Within DFT-r2SCAN, the As<sub>Pb</sub> defect (9-fold site) in Th<sub>5</sub>Pb<sub>4</sub> intermetallic (space group P6<sub>3</sub>/mcm, hexagonal) (on 1 of 16 sublattice sites) is found to have a substitution energy of -1.12 eV.

Within SCAN+rVV10, the neutral Nb<sub>Co</sub> defect (next to 4 Co, 2 Cr and 6 Nb) in NbCrCo intermetallic (space group Amm2, orthorhombic) (36-atom simulation cell) is found to have a density of states within about 0.4 eV of the Fermi level of 1.133 states/eV per atom.

Within vdW-DF-cx, nickel hafnium silicide (Ni<sub>2</sub>HfSi) (space group Pmma, orthorhombic) (remark: doubtful: it includes the strain energy of another functional's geometry) is found to have a formation energy of -0.60 eV per atom.

strontium calcium copper oxide (SrCa<sub>2</sub>Cu<sub>3</sub>O<sub>6</sub>) (space group C2/m, monoclinic) was studied in DFT-r2SCAN, where its density of states within about 0.4 eV of the Fermi level equals 0.180 states/eV per atom, its shear modulus (Hill average) equals 73.18 GPa, its Young's modulus (Hill average) equals 185.1 GPa, its energy of mixing from SrCuO2 and CaCuO2 in the P4/mmm structure equals 9.858 meV/atom, its Poisson's ratio (Hill average) equals 0.264 and its longitudinal speed of sound in a polycrystal equals 6.647 km/s.

Within DFT-HSE06, the (001) surface plane of Zr<sub>6</sub>Zn<sub>5</sub>In intermetallic (space group Immm, orthorhombic) (slab thickness = 6.5 Å) is found to have a theoretical band gap of 0.00 eV.

Within HISS, cesium iron antimonide (CsFe<sub>2</sub>Sb<sub>2</sub>) (space group I4/mmm, tetragonal) (remark: doubtful: the cells may differ in a second way, such as a distortion that only some of them made, so their differences needn't come from the stated change) is found to have a net magnetic moment of 1.11 μB per atom.

Within r²SCAN+SOC, the Ge<sub>Sb</sub> defect in yttrium gallium antimonide (YGa<sub>2</sub>Sb) (space group P4/mmm, tetragonal) (on 1 of 8 sublattice sites) (remark: doubtful: it includes the strain energy of another functional's geometry) is found to have a substitution energy of 0.19 eV.

Within r²SCAN+SOC, Sb substituting for Ta (next to 6 N) in Ta2Nb4CN5 (space group Pmm2) (1 in 8) is found to have a density of states within about 0.4 eV of the Fermi level of 0.284 states/eV per atom.

The (100) surface plane of titanium germanide (Ti<sub>3</sub>Ge) (space group Cmcm, orthorhombic) (slab thickness = 9.0 Å) was studied in HSE12s, where its work function equals 2.99 eV.

The (010) surface plane of NbW intermetallic (space group Cmmm, orthorhombic) (slab thickness = 9.1 Å) was studied in rMS-RPBEl, where its density of states within about 0.2 eV of the Fermi level equals 0.832 states/eV per atom.

Within PET-OMat-S (machine-learned potential), MgCd<sub>5</sub>Ga<sub>2</sub> intermetallic (space group Amm2, orthorhombic) (remark: doubtful: it relaxed to a cell whose proportions differ from the given one's by over 8%) is found to have a volume of 21.9 Å³ per atom.

Within DFT-PBEsol, the (001) surface plane of neptunium selenide (Np<sub>2</sub>Se<sub>5</sub>) (space group P4<sub>2</sub>/nmc, tetragonal) (slab thickness = 10.3 Å) is found to have a work function of 4.39 eV.

pyrite-type lead dioxide(001) (slab thickness = 10.8 Å) was studied in HLE17, where its electron affinity equals 8.96 eV.

The Ge<sub>Cu</sub> defect (4-fold site) in copper oxide (Cu<sub>4</sub>O<sub>3</sub>) (space group I4<sub>1</sub>/amd, tetragonal) (on 1 of 16 sublattice sites) was studied in DFT-PBEsol (remark: doubtful: it relaxed to a cell whose proportions differ from the given one's by over 8%), where its density of states within about 0.4 eV of the Fermi level equals 0.421 states/eV per atom, its spin polarisation near the Fermi level equals -3.44 %, its net spin moment of the cell equals 2.098 μB and its largest spin moment on one atom equals 0.342 μB.

Within WC, Ti<sub>5</sub>Ga<sub>11</sub> intermetallic (space group P4mm, tetragonal) is found to have a density of states within about 0.4 eV of the Fermi level of 0.415 states/eV per atom.

The (010) surface plane of gold indium antimonide (Au<sub>3</sub>In<sub>2</sub>Sb) (space group Cmcm, orthorhombic) (slab thickness = 3.7 Å) was studied in DFT-HSE06, where its theoretical band gap equals 0.00 eV.

The (110) surface plane of Zr<sub>2</sub>Ni<sub>2</sub>In intermetallic (space group Cmmm, orthorhombic) (slab thickness = 3.8 Å) was studied in DFT-HSE06 (remark: doubtful), where its density of states within about 0.2 eV of the Fermi level equals 0.978 states/eV per atom.

The Co<sub>Ni</sub> defect in Y<sub>2</sub>IrNi intermetallic (space group P4/mmm, tetragonal) (on 1 of 8 sublattice sites) was studied in DFT-PBEsol, where its lattice constant a equals 4.765 Å, its lattice constant c equals 3.348 Å, its mean distance from the doped site to its 8 nearest neighbours equals 2.897 Å and its change in volume per atom equals -0.215 %.

Within rVV10, the Sb<sub>S</sub> defect (site 3 of 5) in hafnium niobium sulfide (Hf<sub>4</sub>NbS<sub>10</sub>) (space group C2/m, monoclinic) (on 1 of 30 sublattice sites) is found to have a density of states within about 0.4 eV of the Fermi level of 0.226 states/eV per atom.

The Al<sub>In</sub> defect (site 2 of 2) in Ga<sub>2</sub>In<sub>4</sub>P<sub>3</sub>Sb<sub>3</sub> (space group P1, triclinic) (on 1 of 8 sublattice sites) was studied in DFT-r2SCAN, where its lattice constant a equals 6.036 Å, its lattice constant b equals 6.073 Å, its lattice constant c equals 9.496 Å, its mean distance from the doped site to its 4 nearest neighbours equals 2.562 Å and its change in volume per atom equals -1.649 %.

V substituting for Ti in Ba3HfTi2O9 (space group P-3m1) (1 in 4) was studied in DFT-r2SCAN, where its lattice constant a equals 5.714 Å, its lattice constant c equals 7.014 Å and its change in volume per atom equals -0.729 %.

Within DFT-r2SCAN, Ag<sub>2</sub>HgS<sub>3</sub>SiTe(010) (space group Cm, monoclinic) (slab thickness = 7.9 Å) is found to have an ionization potential of 6.05 eV.

The neutral V<sub>Sr</sub> defect in strontium zinc antimonide (SrZnSb<sub>2</sub>) (space group I4/mmm, tetragonal) (40-atom host supercell, chemical potentials taken from the elemental phases) was studied in DFT-r2SCAN (remark: doubtful), where its formation energy equals 3.35 eV.

Within LDA+U, a sheet of CrGe2F6 (space group P-1) (2 layers) is found to have an electron affinity of 2.82 eV.